First-principles data

zinc-blende silicon carbide, K atom occupying a C lattice site, charge state +3 by r²SCAN -> on-site force constant of K (in any direction) 6.2 eV/Å²
Si32P4O74 model of phosphosilicate glass with one phosphorus atom per eight silicon atoms, reaction Si-O + NH3 → Si-NH2 + H-O of one molecule with one Si-O bond, saddle-point geometry for one typical bond, originally r(Si–O) = 1.62 Å, θ(Si–O–Si) = 131°, CN(attacked Si) = 4 O, CN(leaving O) = 2 Si by r2SCAN+rVV10 (remark: the glass is a bond-switching model) -> imaginary wavenumber with the rest of the glass held still 166 cm-1, distance from the attacked Si to the leaving O 2.66 Å, distance from the attacked Si to the molecule's N 1.80 Å, distance from the molecule's N to the transferred H 1.08 Å, distance from the leaving O to the transferred H 1.55 Å
CH2CHCH2(ads) → CH2CHCH(ads) + H(ads) on Si-terminated IrSi(011) (axes b < a < c) by RPBE//rev-vdW-DF2 -> activation barrier from the adsorbed reactant 1.26 eV
YAG (YAG), Ge atom occupying an Y lattice site, μi = μi(pure element) for every species by rev-vdW-DF2 with HSE06 band edges (remark: not checked against measurements) -> formation energy with Fermi level in mid gap 7.61 eV, most stable charge with Fermi level in mid gap -1 e
gas-phase dissociative ionization e⁻ + MoMeCl3 → MoMeCl2 + Cl⁺ + 2 e⁻ by r2SCAN-D4//ωB97X-D3(BJ) (remark: not checked against measurements) -> thermochemical threshold energy at 0 K 16.99 eV
the gas-phase dissociative electron attachment e⁻ + AlH(SMe) → AlH⁻ + SMe by PBE0-D3(BJ)//ωB97X-D3(BJ) (remark: not checked against measurements) -> thermochemical threshold energy at 0 K 2.18 eV
aluminum nitride (AlN), N antisite on the Al site, spin state with total moment 0 μB for defect charge 0 and 1 μB for defect charge -1, metastable form of the defect at charge 0 by r²SCAN (remark: a lower electronic state was found; such values missed their lab check) -> relaxation energy (charge 0, from the geometry of charge -1) 0.96 eV, Huang Rhys factor (charge 0, from the geometry of charge -1) 20, effective phonon energy (charge 0, along the 0/-1 configuration coordinate) 41 meV, relaxation energy (charge -1, from the geometry of charge 0) 0.87 eV, Huang Rhys factor (charge -1, from the geometry of charge 0) 22, effective phonon energy (charge -1, along the 0/-1 configuration coordinate) 33 meV
adsorbate-free Rh(111), C atom (bonded to H and 2 O) of intact adsorbed HCOOH, adsorbed at a surface density of 1.01 × 10¹⁴ per cm² by r2SCAN on r2SCAN+rVV10 geometries (remark: at best metastable, as a reacted form is lower) -> Bader charge of C (ground state) 1.61 e, Bader charge of C (with the core hole, counting its charge) 0.38 e, adsorbate's gain of Bader electrons with the core hole (which overstates the charge transfer) 0.91
α-cristobalite SiO2(101) with 4.9 F per nm², ligand transfer F* + Si(CH3)4 → CH3* + SiF(CH3)3, which hands CH3 to a top Si atom (originally bonded to 3 O and 1 F), 1.63 nm² cell by r2SCAN+rVV10 (remark: this method missed its lab check on barriers) -> activation barrier (from the adsorbed state) 2.52 eV, transition-state energy (relative to the separated reactants) 2.17 eV, reverse barrier (from the adsorbed products) 2.80 eV, overall barrier (largest rise from any state to a later one, desorption included) 2.52 eV
a free-standing (011) film of 6 cation layers cut from monoclinic (P21/c) Hf0.5Zr0.5O2, Hf and Zr in alternate planes, bare by r2SCAN+rVV10 (remark: not checked against measurements; the k-mesh can miss a band edge) -> ionisation energy (mean of both faces) 6.29 eV, electron affinity (mean of both faces) 2.09 eV, calculated band gap (counting any surface states) 4.2 eV
Al7BN8 [Cm], C on Al's site, an ordered alloy, on the 4b site with 4 N neighbours at a mean 1.90 Å by r2SCAN with HSE06 band edges (remark: this method missed its lab check on levels) -> zero phonon line (hole capture at charge -1) 3.08 eV, relaxation energy (hole capture at charge -1) 1.66 eV, mean phonon energy (hole capture at charge -1) 39 meV, lower bound on the Huang Rhys factor (hole capture at charge -1) 42.0, classical barrier to nonradiative capture (hole capture at charge -1) 0.31 eV, emission width at 300 K (hole capture at charge -1) 0.75 eV
clean ruthenium (0001) surface, reaction MoCl5 → MoCl4* + Cl* at a full inhibitor layer of acetylacetone (enol) (bound by Hacac → C5H7O2* + ½ H2; 2.5 per nm²), less one molecule per cell,, A = 1.57 nm², P = 10 Pa by transition-state theory on optB88-vdW//r2SCAN+rVV10 (remark: not checked against measurements; its electronic state is in doubt; with estimated vibrations) -> log10 of the net rate per site in s⁻¹, ignoring competing reactions (250 °C) 4.1, log10 of the net rate per site in s⁻¹, ignoring competing reactions (400 °C) 4.1, log10 of the net rate per site in s⁻¹, ignoring competing reactions (550 °C) 4.0